Computed values

PBEsol predicts that a neutral La vacancy in LaRuGe3 (space group I4mm) (25-atom cell, from the pure elements) has a defect formation enthalpy ΔH_f of 5.03 eV.

PBEsol gives a neutral missing N atom in CaLa2SbN (space group P4/mmm, tetragonal) (40-atom cell) a density of states within about 0.4 eV of the Fermi energy of 0.745 states/eV per atom.

LDA predicts that a CaPdNiP2(100) slab (space group I-4m2, tetragonal) (8.0 Å film) (remark: doubtful: it includes the strain energy of another functional's geometry) has a surface energy of 1.27 J/m2.

r²SCAN gives the (11-20) surface of Ti2Nb2C3N (space group R-3m) (4.6 Å film) a surface energy of 3.43 J/m2.

r2SCAN+rVV10 gives a neutral missing Se atom (site 4 of 4) in NbWS2Se2 (space group P3m1, trigonal) (48-atom cell) an avg. 1NN radial relaxation around the defect (+ outward, − inward) of 0.151 Å and a largest host-atom relaxation distance of 0.285 Å.

HSE06 predicts that Nb4B2SnS (space group P-6m2, hexagonal) (remark: doubtful: the average over energy may be far from the value at the Fermi level itself, and can even change the other way) has a density of states within about 0.4 eV of the Fermi energy of 0.313 states/eV per atom.

PBEsol gives a Ti2Ru3Ga(101) slab (space group P4/mmm, tetragonal) (11.5 Å film) a work function φ of 3.75 eV.

PBEsol gives a Mg3Sc4Cu(110) slab (space group P4/mmm, tetragonal) (4.6 Å film) a surface energy of 1.14 J/m2.

PBEsol gives VIr2Se6 (space group C2/m) a density of states within about 0.4 eV of the Fermi energy of 0.535 states/eV per atom.

r2SCAN+SOC predicts that Ba3Mg2Al7 (space group R-3m) has a density of states within about 0.4 eV of the Fermi energy of 0.431 states/eV per atom.

PBEsol predicts that C15 YbIr2 has a density of states within about 0.4 eV of the Fermi energy of 0.873 states/eV per atom.

MS1 gives I replacing At (site 1 of 4) in CdAt3 (space group C2, monoclinic) (1 in 24) (remark: doubtful: it includes the strain energy of another functional's geometry) a substitution energy of 0.04 eV.

HSE06 gives Sr3Sn2O7 (space group Cmcm, orthorhombic) a theoretical largest energy gap near the Fermi level of 4.142 eV and a theoretical occupied-unoccupied gap of 4.142 eV.

PET-OMat-S (machine-learned potential) predicts that a neutral N vacancy (site 2 of 4) in Ga2AlN2As (space group Pm) (24-atom cell, from the pure elements) has a defect formation enthalpy ΔH_f of 1.96 eV.

r2SCAN+rVV10 predicts that the neutral H interstitial in TiMn2Pt (space group P4/mmm, tetragonal) (32-atom cell) has a density of states within about 0.4 eV of the Fermi energy of 0.848 states/eV per atom, a spin polarisation in the vicinity of the Fermi level of 4.72 %, a total magnetic moment per cell of 2.038 μB and a largest atomic spin magnetic moment of 3.794 μB.

PBEsol+DMFT predicts that Zr4AlFe15Au4 (space group R3m) has a maximum long-time d-shell magnetic moment in the paramagnetic phase of 1.695 μB and a largest instantaneous d-shell moment m_inst of 2.317 μB.

MACE-MPA-0 (machine-learned potential) predicts that Ti2CrCo (space group P4/mmm, tetragonal) (remark: without LO-TO splitting) has a highest optical phonon frequency at Γ of 306 1/cm.

MACE-MPA-0 (machine-learned potential) gives a BaPt2AsSb(010) slab (space group P2_1/m, monoclinic) (4.6 Å film) a surface energy of 0.52 J/m2.

HSE06 gives a 2D form of HfS2 an electron affinity of 5.09 eV.

HSE06 gives a neutral O vacancy (site 3 of 4) in Ba2YB2O6Cl (space group P21/m) (48-atom cell) a theoretical occupied-unoccupied gap of 3.044 eV.

HSE06+D3(BJ) predicts that Nb5SeO (space group Cmmm) (remark: doubtful: it relaxed to a cell whose proportions differ from the given one's by over 8%) has a density of states within about 0.4 eV of the Fermi energy of 0.510 states/eV per atom and a ΔE_mix vs. I4/mmm Nb5O2 and I4/mmm Nb5Se2 of 114.3 meV/atom.

r2SCAN+SOC predicts that a NbW2Mo4(100) slab (space group Fmmm, orthorhombic) (7.9 Å film) has a density of states within about 0.2 eV of the Fermi energy of 0.847 states/eV per atom.

Measurements on undoped AgGaS2 (I-42d) find a band gap of 2.75 eV (298 K). mBJ gives Zn replacing Ag in chalcopyrite AgGaS2 (12.5% Zn) a theoretical largest energy gap near the Fermi level of 2.022 eV and a theoretical occupied-unoccupied gap of 0.000 eV.

PBEsol predicts that Na replacing Al in chalcopyrite AgAlS2 (1 in 8) (remark: doubtful: the moment doesn't fit the electron count, so bands are partly filled on this k-mesh) has a total magnetic moment per cell of 1.728 μB and a largest atomic spin magnetic moment of 0.122 μB.